Computed values

Mn5Si (P4/mmm, tetragonal) by r2SCAN (remark: doubtful: it relaxed to a cell whose proportions differ from the given one's by over 8%; without LO-TO splitting) → highest zone-center phonon 269 cm⁻¹
Co2CuAl4 (I4/mmm, tetragonal) by MACE-MPA-0 (machine-learned potential) (remark: without LO-TO splitting) → highest zone-center phonon 291 cm⁻¹
Mo4S5Se2Te (Pm, monoclinic) by rVV10 (remark: without LO-TO splitting) → highest zone-center phonon 416 cm⁻¹
Co5Pd (P4/mmm, tetragonal) by MEAM (force field) (remark: without LO-TO splitting) → highest zone-center phonon 296 cm⁻¹
AgZnVO4 (I-4) by PET-OMat-S (machine-learned potential) (remark: without LO-TO splitting) → highest zone-center phonon 804 cm⁻¹
Ag3Cu4 (R-3m, rhombohedral) by MACE-MPA-0 (machine-learned potential) (remark: without LO-TO splitting) → highest zone-center phonon 230 cm⁻¹
SrMg2CrN4 (Pmn2_1, orthorhombic) by SevenNet-0 (machine-learned potential) (remark: without LO-TO splitting) → highest zone-center phonon 827 cm⁻¹
YAuO (P4/nmm, tetragonal) by MACE-MPA-0 (machine-learned potential) (remark: without LO-TO splitting) → highest zone-center phonon 494 cm⁻¹
MnAl4 (I4/m) by MACE-MPA-0 (machine-learned potential) (remark: without LO-TO splitting) → highest zone-center phonon 361 cm⁻¹
Sr2RuCuO6 (I4/m, tetragonal) by PBEsol (remark: without LO-TO splitting) → highest zone-center phonon 621 cm⁻¹
Rh3Ga (Pmmn, orthorhombic) by PET-OMat-S (machine-learned potential) (remark: without LO-TO splitting) → highest zone-center phonon 231 cm⁻¹
Mn2PtNi9 (P-3m1, trigonal) by PBEsol (remark: without LO-TO splitting) → highest zone-center phonon 292 cm⁻¹
BaCa2Sn (Cmcm, orthorhombic) by PET-OMat-S (machine-learned potential) (remark: without LO-TO splitting) → highest zone-center phonon 167 cm⁻¹
Y2PdAuAl4 (Amm2, orthorhombic) by PET-MAD-S 1.6 (machine-learned potential) (remark: without LO-TO splitting) → highest zone-center phonon 354 cm⁻¹
V4Mo5 (I4/mmm, tetragonal) by PBEsol (remark: without LO-TO splitting) → highest zone-center phonon 303 cm⁻¹
Y3RhAl3Sn2 (P-62m, hexagonal) by PBEsol (remark: without LO-TO splitting) → highest zone-center phonon 336 cm⁻¹
Nb2Au3 (I4/mmm, tetragonal) by r2SCAN (remark: without LO-TO splitting) → highest zone-center phonon 200 cm⁻¹
LiYPo2 (R-3m) by PET-MAD-S 1.6 (machine-learned potential) (remark: without LO-TO splitting) → highest zone-center phonon 186 cm⁻¹
LaAg2Al2 (P4/nmm, tetragonal) by PET-MAD-S 1.6 (machine-learned potential) (remark: without LO-TO splitting) → highest zone-center phonon 274 cm⁻¹
TaPtAl (F-43m, cubic) by EAM (force field) (remark: without LO-TO splitting) → highest zone-center phonon 197 cm⁻¹
Mg3La4Ge (P4/mmm, tetragonal) by PBEsol (remark: without LO-TO splitting) → highest zone-center phonon 199 cm⁻¹
Zr3Zn4In2 (C2/m) by PBEsol (remark: without LO-TO splitting) → highest zone-center phonon 236 cm⁻¹
CdPbO3 (R-3) by MACE-MPA-0 (machine-learned potential) (remark: without LO-TO splitting) → highest zone-center phonon 526 cm⁻¹
TiV2Mo (Fm-3m) by PET-MAD-S 1.6 (machine-learned potential) (remark: without LO-TO splitting) → highest zone-center phonon 268 cm⁻¹